Formula  Symmetry  Case  Method  Remark  Result
Mn$_3$Pd$_4$In  #139  -  PET-OMat-S (machine-learned potential)  not the ground state  ΔE$_f$ -0.31 eV/atom
Cr2B  Fddd  +3.6% biaxial strain in the (001) plane  r²SCAN+rVV10  -  density of electronic states g(E) within roughly 0.4 eV on either side of the Fermi level 0.795 states/eV per atom
SrLuFe$_2$O$_5$  #123  -  DFT-r2SCAN  -  volume per atom 12.0 Å3/atom
MnAl12  Im-3  at 5 GPa  OFR2  -  volume per atom 14.9 Å3/atom
Al$_8$PAs$_3$Sb$_4$  #5  -  MACE-MPA-0 (machine-learned potential)  -  elastic Debye temperature θ$_D$ 315.8 K
ordered Mo$_{0.5}$W$_{0.5}$Pt$_2$  #12  -  EAM (force field)  -  compression modulus 202 GPa
Fe3CoPdCu  P3m1  -  DFT-HSE06  -  density of electronic states g(E) within roughly 0.2 eV on either side of the Fermi level 0.409 states/eV per atom; DOS spin polarization near E$_F$ -46.16 %; maximum atom-resolved spin moment 3.215 μB
Mg$_2$YSbO$_6$  #146  -  DFT-PBEsol  -  compression modulus 146 GPa